{"compound": "tetragonal Sr₂TiSnO₆", "space_group": "No. 87", "method": "GGA-PBEsol", "lattice constant a [Å]": 5.585, "lattice constant c [Å]": 8.030, "density [g/cm³]": 5.806, "mean distance to the nearest neighbour [Å]": 2.092, "shortest distance from Ti to its first shell of neighbours [Å]": 1.953, "longest distance from Ti to its first shell of neighbours [Å]": 1.958}
{"compound": "monoclinic HfSnTe₃S", "space_group": "No. 6", "system": "+4.5% shear strain between [010] and [100]", "method": "r2SCAN+D3(BJ)", "mean distance to the nearest neighbour [Å]": 2.716, "shortest distance from Sn to its first shell of neighbours [Å]": 2.812, "longest distance from Sn to its first shell of neighbours [Å]": 3.321}
{"compound": "tetragonal InPbO₂", "space_group": "No. 123", "method": "AM05", "volume [Å³/atom]": 16.2}
{"compound": "rhombohedral tetratin triphosphide", "space_group": "No. 166", "method": "rev-vdW-DF2", "volume [Å³/atom]": 23.5}
{"compound": "monoclinic zirconium(IV) chloride", "space_group": "No. 13", "system": "-1.5% uniaxial strain along [010]", "method": "DFT-LDA", "remark": "doubtful", "hole mass (harmonic mean over directions) [m_e]": 1.710}
{"compound": "tetragonal MnCoFe₃Ni₃", "space_group": "No. 115", "method": "GGA-PBE", "remark": "not the ground state", "volume [Å³/atom]": 11.5}
{"compound": "rock-salt silver(I) bromide", "space_group": "No. 225", "lab value": "shear modulus 8.8 GPa, Young's modulus 25.3 GPa, C11 56 GPa (NaCl structure), C12 33 GPa (rock-salt, single crystal, 300 K), C44 7.2 GPa (single crystal, 293 K, ultrasonic)", "method": "r2SCAN meta-GGA", "shear modulus (Hill average) [GPa]": 10.06, "Young's modulus (Hill average) [GPa]": 28.11, "elastic constant C11 [GPa]": 66.61, "elastic constant C12 [GPa]": 35.48, "elastic constant C44 [GPa]": 7.45}
{"compound": "monoclinic Sc₅In₂N₇", "space_group": "No. 12", "system": "-2.25% biaxial strain in the (001) plane", "method": "PET-OMat-S (machine-learned potential)", "energy relative to the unstrained cell [meV/atom]": 15.90, "mean in-plane stress, positive in tension [GPa]": -9.712}
{"compound": "orthorhombic Zn₃Pb₅O₈", "space_group": "No. 44", "method": "vdW-DF-C09", "remark": "doubtful: it relaxed to a cell whose proportions differ from the given one's by over 8%", "volume [Å³/atom]": 17.7}
{"compound": "tetragonal ordered Pt₃Ge₀.₅Si₀.₅", "space_group": "No. 123", "system": "at 1.5 GPa", "method": "GGA-PBE", "calculated band gap [eV]": 0.00}
{"compound": "monoclinic Ga₃Sn", "space_group": "No. 8", "method": "MACE-MPA-0 (machine-learned potential)", "lowest optical phonon at the zone centre (negative if imaginary) [cm⁻¹]": 45.00}
{"compound": "C15 HfW2", "space_group": "Fd-3m", "system": "+3% uniaxial strain along [111]", "method": "SCAN", "density of states within about 0.2 eV of the Fermi level [states/eV per atom]": 0.417}
{"compound": "trigonal PbMoCSn", "space_group": "No. 156", "method": "GGA-PBEsol", "formation energy [eV/atom]": 0.92}
{"compound": "orthorhombic WGa₂B₂", "space_group": "No. 44", "method": "GGA-PBE", "volume [Å³/atom]": 12.9}
{"compound": "AlB2-type holmium diboride", "system": "+2% biaxial strain in the (0001) plane", "method": "PBE+U", "remark": "doubtful: the cell isn't fully relaxed", "density of states within about 0.2 eV of the Fermi level [states/eV per atom]": 0.323, "mean Fermi velocity [10⁵ m/s]": 6.011, "spin polarisation near the Fermi level [%]": -0.91, "largest spin moment on one atom [μB]": 3.983, "energy relative to the unstrained cell [meV/atom]": 16.95, "mean in-plane stress, positive in tension [GPa]": 8.602}
{"compound": "hexagonal ordered ScGa₀.₅Al₀.₅O₃", "space_group": "No. 187", "system": "-1.6% uniaxial strain along [0001]", "method": "GGA-PBE", "hole mass (harmonic mean over directions) [m_e]": 1.093}
{"compound": "tetragonal ScOBiS₂", "space_group": "No. 129", "method": "PBE+D3(BJ)-ATM", "volume [Å³/atom]": 19.9}
{"compound": "rhombohedral ScGaO₃", "space_group": "No. 155", "method": "SevenNet-l3i5 (machine-learned potential)", "remark": "without LO-TO splitting", "highest zone-center phonon [cm-1]": 630}
{"compound": "trigonal ordered Mg₀.₂₅Zn₀.₇₅O", "space_group": "No. 156", "system": "-1% uniaxial strain along [0001]", "method": "GGA-PBEsol", "lattice constant a [Å]": 3.262, "lattice constant c [Å]": 10.26, "density [g/cm³]": 4.996, "mean distance to the nearest neighbour [Å]": 1.972, "shortest distance from O to its first shell of neighbours [Å]": 1.961, "longest distance from O to its first shell of neighbours [Å]": 1.985}
{"compound": "Hg5S3Se2", "space_group": "R3m", "method": "PET-MAD-S 1.6 (machine-learned potential)", "formation energy [eV/atom]": -0.23}
{"compound": "orthorhombic MnCo₂Ni", "space_group": "No. 51", "method": "MEAM (force field)", "shear modulus (Hill average) [GPa]": 74.21, "Young's modulus (Hill average) [GPa]": 197.0}
{"compound": "rhombohedral potassium iodate", "system": "started as R3", "lab value": "KIO3 (P1): formation enthalpy -501.4 kJ/mol (298 K)", "method": "PBEsol+D3(BJ)", "formation energy [eV/atom]": -1.06}
{"compound": "Mg2HfSnO6", "space_group": "R3", "method": "SevenNet-0 (machine-learned potential)", "remark": "without LO-TO splitting", "highest zone-center phonon [cm-1]": 682}
{"compound": "trigonal ordered In₀.₂₅Ga₀.₇₅Te₀.₃₇₅Se₀.₆₂₅", "space_group": "No. 156", "system": "+2.4% shear strain between [1-100] and [0001]", "method": "r2SCAN+D3(BJ)", "mean distance to the nearest neighbour [Å]": 2.531, "shortest distance from In to its first shell of neighbours [Å]": 2.624, "longest distance from In to its first shell of neighbours [Å]": 2.781}
{"compound": "tetragonal sodium tetrathiostannate", "space_group": "No. 114", "system": "+1% uniaxial strain along [110]", "lab value": "unstrained Na4SnS4 (tetragonal, second modification): band gap 3.25 eV", "method": "GGA-PBE", "calculated band gap [eV]": 2.08}
{"compound": "SnSi11", "space_group": "C222", "system": "at 3 GPa", "method": "PET-OMat-S (machine-learned potential)", "volume [Å³/atom]": 16.0}
{"compound": "cubic Ti₄C₃N", "space_group": "No. 221", "method": "MACE-MPA-0 (machine-learned potential)", "bulk modulus [GPa]": 289}
{"compound": "monoclinic TiV₃O₈", "space_group": "No. 10", "system": "at 15 GPa", "method": "r2SCAN meta-GGA", "density of states within about 0.4 eV of the Fermi level [states/eV per atom]": 0.383, "spin polarisation near the Fermi level [%]": 99.29, "largest spin moment on one atom [μB]": 1.257}
{"compound": "trigonal ordered VS₀.₂₅Se₁.₇₅", "space_group": "No. 156", "method": "PBE+D3(BJ)", "magnetic moment [μB/atom]": 0.27}
{"compound": "orthorhombic ordered Sn₀.₅Ge₀.₅Se", "space_group": "No. 26", "system": "+2% uniaxial strain along [100], other dimensions held", "method": "GLLB-SC", "electron effective mass [m_e]": 0.36}
{"compound": "tetragonal ordered PbHf₀.₅Zr₀.₅O₃", "space_group": "No. 123", "system": "at 12 GPa", "method": "DFT-LDA", "calculated smallest direct gap [eV]": 2.361}
{"compound": "SrFe2HfO6", "space_group": "R3", "system": "+3% biaxial strain in the (0001) plane, other dimensions held", "method": "optB88-vdW", "calculated band gap [eV]": 0.94}